Computed values

Within HSE06@PBE, PbHgSe2 in R3m is found to have a calculated band gap of 1.00 eV.
Within DFT-r2SCAN, ordered Ge1.5Si1.5N4 in Imm2 (+0.75% (100) biaxial strain) is found to have an electron band mass of 0.37 mₑ.
Within vdW-DF-C09, La2YSc3O9 in P-3m1 (remark: doubtful: it includes the strain energy of another functional's geometry) is found to have a ΔH_f of -3.59 eV/atom.
wurtzite InAs in P63mc was studied in DFT-PBEsol, where its ΔH_f equals -0.20 eV/atom. Experimentally, InAs (F-43m) has a formation enthalpy of -58.6 kJ/mol (298 K).
Ga3PAs2 in Cm (-2% strain applied along the [010] axis) was studied in DFT-PBEsol, where its calculated minimum direct energy gap equals 0.467 eV.
ordered Mg0.5Zn0.5F2 in I4_1/amd was studied in DFT-PBE, where its electron band mass equals 0.47 mₑ.
TlNaCl2 in P4/mmm was studied in DFT-PBEsol, where its ε(0) equals 36.2.
KLaTi2O6 in Amm2 (-2% strain applied along the [100] axis) was studied in DFT-PBEsol, where its cell parameter a equals 7.648 Å, its unit cell dimension b equals 5.537 Å, its lattice parameter c equals 5.546 Å, its ρ_calc equals 5.228 g/cm3, its mean nearest-neighbour (NN) spacing equals 2.050 Å and its minimum first-shell coordination distance d_min of K equals 2.719 Å.